DFT results

RPBE-D3//r2SCAN+rVV10 predicts that acetylacetone (enol) adsorbed on β-Si3N4(0001) with 6.0 F and 6.0 NH per nm² (coverage 0.67 per nm², intact) (remark: not checked against measurements) has a binding energy to the surface (negative if bound) of -0.53 eV.

r2SCAN-D4//ωB97X-D3(BJ) predicts that the gas-phase ion-pair dissociation e⁻ + WOF → WF⁺ + O⁻ + e⁻ (remark: not checked against measurements) has a thermodynamic threshold energy at 0 K of 14.43 eV.

transition-state theory on HSE06-D3(BJ)//r2SCAN+rVV10 gives the reaction O-H* + HfCp2Me2 → O-Hf(C5H5)2Me* + CH4 (HfCp2Me2 = bis(cyclopentadienyl)dimethylhafnium) on amorphous Al₂O₃ with 7.2 OH/nm² (1.11 nm² cell, gas at 10 Pa) (remark: r2SCAN+rVV10 missed its lab check on sticking probabilities; includes a surface proton's move; one patch of a glass that a learned potential made; the slab has a lower form) a common logarithm of the net per-site reaction rate in s⁻¹ at 150 °C, competition from other reactions ignored of 4.1, a common logarithm of the net per-site reaction rate in s⁻¹ at 250 °C, competition from other reactions ignored of 4.0, a common logarithm of the net per-site reaction rate in s⁻¹ at 350 °C, competition from other reactions ignored of 3.3 and a common logarithm of the net per-site reaction rate in s⁻¹ at 450 °C, competition from other reactions ignored of 2.5.

r2SCAN+rVV10 predicts that one H2 molecule in Al₂SiO₅ in non-crystalline form (at one cell's lowest site, centred 2.37 Å from the nearest atom of the undisturbed glass, closest contact H to O 2.27 Å, at rest) (remark: a learned potential made the glass) has a molecular Bader charge of 0.00 e, a molecular bond length of 0.756 Å, a maximum host-atom displacement of 0.05 Å and a glass strain energy of 0.03 eV.

r2SCAN + Boltzmann transport with a constant relaxation time gives LaOs2B2 in Fddd (r2SCAN structure, axes a < b < c) (remark: this method missed its lab check on Hall coefficients for a constant mean free path; the mean Hall coefficient's sign depends on the scattering that is assumed; so anisotropic that a polycrystal's value can lie far from the mean) an ordinary low-field Hall coefficient RH for B ∥ a at 295 K (negative for electrons) of -4.60 ×10⁻¹⁰ m³/C, an ordinary low-field Hall coefficient RH for B ∥ b at 295 K (negative for electrons) of -2.88 ×10⁻¹⁰ m³/C, a normal Hall coefficient at 295 K in a weak magnetic field parallel to c (negative for n-type conduction) of -0.094 ×10⁻¹⁰ m³/C and a direction-averaged ordinary low-field Hall coefficient RH at 295 K (negative for electrons) of -2.52 ×10⁻¹⁰ m³/C.

r2SCAN-D4//rev-vdW-DF2 predicts that solid Zn(C13H30N3S)2 (C13H30N3S has SMILES CC(C)(C)N=S(C)(=NC(C)(C)C)[N-]C(C)(C)C) (molecular crystal, space group C2/c, 2 formula units per primitive cell, an ordered model of a disordered crystal) (remark: the same calculation in rev-vdW-DF2 missed its lab check on differences between like compounds) has a static sublimation energy without vibrational contributions of 136.0 kJ/mol, a ΔH_sub(298 K) estimated as ΔE_static − 2RT of 131.0 kJ/mol and a dispersion component (D4) of the static energy of sublimation of 103.8 kJ/mol.

rev-vdW-DF2 gives In (single atom) / free-standing pristine 1L 1H-TaS₂ (where it lands) (remark: the same calculation in r2SCAN+rVV10 missed its lab check) a normal distance to the central plane of the 2D layer of 3.73 Å.

r2SCAN with a full core hole predicts that an O atom (neighbours Ga at 1.90 Å (which has 5 O), Zn at 1.91 Å (5 O), In at 2.08 Å (5 O); 2.57 Å from the defect) at an O vacancy (charge +2; the missing O was bonded to 3 In and 1 Zn; nearest metals In at 2.4 Å, In at 2.5 Å, In at 2.6 Å, Zn at 2.8 Å and In at 3.5 Å) in amorphous InGaZnO_x (In/Ga/Zn molar ratio 3/1/2) (1 eV broadening, energy scale calibrated to ZnO's measured peak) (remark: not checked against measurements; a learned potential made the glass) has an O K-edge XANES peak height (absolute cross section, peak 1 of 3) of 1.15 Mb, a X-ray absorption cross-section σ at the 2nd of 3 O K-edge peaks of 0.61 Mb and an O K-edge absorption cross section at the 3rd of 3 peaks of 0.49 Mb.

DFT (r2SCAN) gives an O atom (bonded to 1 In, 1 Ga and 1 Zn; 3.38 Å from the defect) at interstitial H (charge +1; as a hydroxyl; nearest metals Zn at 2.5 Å, Zn at 2.6 Å, In at 2.7 Å, Zn at 2.9 Å and Zn at 3.0 Å) in a-InGaZnO₄ (cooling rate 3 K/ps) (remark: such values missed their lab check; a learned potential made the glass) a C_Q (e²qQ/h) of ¹⁷O of 3.34 MHz and a η (EFG) of 0.69.

DFT (r2SCAN) predicts that Co in an interstitial position in W₂C in #162 has a net Bader charge of cobalt of -0.33 e, a Co site moment, m(Co) of 0.0 μB, a V_rel of 9.0 Å^3, a shortest Co-C interatomic distance of 2.06 Å and a shortest Co-W interatomic distance of 2.39 Å.

ωB97M-V//ωB97X-D3(BJ) gives the gas-phase dissociation C2F3Cl⁺ → CF2CCl⁺ + F (parent molecule: chlorotrifluoroethylene) (remark: not checked against measurements; a ground state's spin is unsure) a ΔE_diss(0 K) of 4.91 eV.

r2SCAN+rVV10 predicts that WF6 adsorbed on bare β-Ga2O3(010) (coverage 0.73 per nm², reacted: split into WF5 (on Ga and O) and F (on Ga), 1 W-F bond opened) (remark: not checked against measurements; the surface is metastable, as it has a lower form; other products may be lower) has an energy of reactive adsorption from the gas phase, negative for exothermic adsorption of -3.55 eV.

PBE0-D4//rev-vdW-DF2 gives solid HfBr4 (molecular crystal, space group Pa-3, 8 formula units per primitive cell, hypothetical packing copied from the Ti analogue) (remark: the same calculation in rev-vdW-DF2 missed its lab check on differences between like compounds; melting and decomposition are ignored; the real compound may be bridged, and far less volatile) a log₁₀(P_sat/Pa) at -50 °C of -1.3, a log₁₀(P_sat/Pa) at 0 °C of 1.5, a log₁₀(P_sat/Pa) at 25 °C of 2.5, a log₁₀(P_sat/Pa) at 50 °C of 3.3 and a subl. temp. (VP = 1 mmHg) of 289 K.

scalar-relativistic LDA gives a free pair of neutral helium and gold atoms (lowest electronic state found, relative to the separate atoms) (remark: not checked against measurements) a pair potential V(r) at r = 0.8 Å of 50.79 eV, a pair potential V(r) at r = 0.9 Å of 30.67 eV, a pair potential V(r) at r = 1 Å of 18.58 eV, a pair potential V(r) at r = 1.1 Å of 11.26 eV, a pair potential V(r) at r = 1.2 Å of 6.830 eV and a pair potential V(r) at r = 1.3 Å of 4.163 eV.

rev-vdW-DF2 gives CH₃Br* on Si-terminated t-WSi₂(112) (remark: this method missed its lab check) a ΔE_ads (negative for stable adsorption) of -0.43 eV and an E_f [CH₄(g)/HBr(g)/H₂(g) reference] of 0.33 eV.

PBEsol + dilute-defect thermodynamics gives a vacant Ru site in RuSi in #221 (remark: not checked against measurements) an E_f,eff (low T, stoichiometric composition) of 0.78 eV.

collision theory for hard spheres 5 Å across gives gas-phase ligand exchange between Zn(CH₃)₂ and AlCl₃ to form Zn(CH₃)Cl and Al(CH₃)Cl₂ (remark: not checked against measurements; no saddle was found, and the real rate may be far lower) a log10 rate constant (upper bound, cm3 molecule-1 s-1, 100 °C, high-P limit) of -9.5, a log10 rate constant (upper bound, cm3 molecule-1 s-1, 200 °C, high-P limit) of -9.5, a log10 rate constant (upper bound, cm3 molecule-1 s-1, 300 °C, high-P limit) of -9.4 and a log10 rate constant (upper bound, cm3 molecule-1 s-1, 400 °C, high-P limit) of -9.4.

DFT (LDA) gives Si-substituted HfO₂ with the tetragonal P42/nmc structure and an Si cation fraction of 6.25% (clamped to the polar phase's (111) plane at -2% biaxial strain, in its own lowest orientation, one quasi-random Hf30Si2O64 cell) (remark: the same calculation in r2SCAN+rVV10 missed its lab check; the tetragonal cell is distorted, and is tetragonal only on average) a tr(ε^S)/3 (static, relative) of 25.3, a clamped out-of-plane static dielectric constant, with the fourfold axis tilted about 55° from the normal of 25.5, a minimum principal static dielectric constant (clamped, constant strain) of 18.2, an ε2^S (static, ε1^S ≤ ε2^S ≤ ε3^S, principal values) of 26.3 and a maximum principal value of the clamped static dielectric tensor (constant strain) of 31.4.

r2SCAN with half a core hole gives an O atom (of a hydroxyl; neighbours In at 2.22 Å (which has 6 O), In at 2.29 Å (6 O), In at 2.36 Å (7 O); H at 0.971 Å; 0.97 Å from the defect) at interstitial H (charge +1; as a hydroxyl; nearest metals In at 2.7 Å, Ga at 2.7 Å, In at 2.8 Å, In at 2.8 Å and Ga at 3.2 Å) in amorphous InGaZnO_x (In/Ga/Zn molar ratio 4/2/3) (1 eV broadening, energy scale calibrated to ZnO's measured peak) (remark: not checked against measurements; a learned potential made the glass) an O K-edge XANES peak height (absolute cross section, peak 1 of 2) of 1.28 Mb and a X-ray absorption cross-section σ at the 2nd of 2 O K-edge peaks of 1.14 Mb.

PBEsol ΔSCF on r2SCAN+rVV10 geometries predicts that a Ru atom (in C8H10O2Ru; bonded to 6 C, and to 2 Mo of the surface) of reacted tricarbonyl(2,3-dimethylbutadiene)ruthenium (split into C8H10O2Ru (on Mo) and CO (on Mo)) on pristine Mo(110) (coverage 0.89 per nm²) (remark: not checked against measurements; other products may be lower; less sure for a transition metal in a compound) has a core-level Ru 3d5/2 binding-energy shift (relative to Ru bonded to 7 C in gaseous Ru(dmbd)(CO)3, after adding the adsorbate-free surface's work function) of -2.16 eV.

ωB97M-V//ωB97X-D3(BJ) predicts that the gas-phase dissociative ionization e⁻ + Si(OMe)2(OEt) → Si(OMe)2⁺ + OEt + 2 e⁻ (remark: not checked against measurements; a structure keeps a stray imaginary mode) has a thermodynamic threshold energy at 0 K of 11.18 eV.

PBEsol on rescaled r2SCAN geometries gives cleavage on the (110) plane of CaF₂ in #225 (fluorite-type structure, with a stepped cut in a cell of 3.84 × 10.87 Å) (remark: not checked against measurements) a relaxed W_sep (two-surface total, lowest-energy r2SCAN geometry found) of 1.148 J/m^2.

HISS predicts that interstitial O in amorphous In-Ga-Zn oxide (In:Ga:Zn = 2:3:1) (at a site where it rests at charge 0 as a peroxide ion, with O bonded to Ga at 2.06 Å, Ga at 2.24 Å, In at 2.28 Å, and O bonded to In at 2.19 Å, In at 2.45 Å) (remark: a learned potential made the glass; not checked against measurements, and a related check on crystals missed; a single hole may be bound too weakly; one site in one model) has a trap depth Ec − Et (-1/0) of 0.77 eV, a trap depth Ec − Et (-2/-1) of 1.42 eV, a trap level Et − Ev (-1/0) of 2.87 eV and a trap level Et − Ev (-2/-1) of 2.22 eV.

RPBE//r2SCAN+rVV10 predicts that the reaction La(C2H5)2* + F* + C2H6(g) → La(C2H5)3* + HF(g) at a top La atom (originally bonded to 9 F) on (0001) facet of LaF₃ (1.33 nm² cell) (remark: not checked against measurements; a state may be metastable) has an energy change on ligand uptake of 4.23 eV.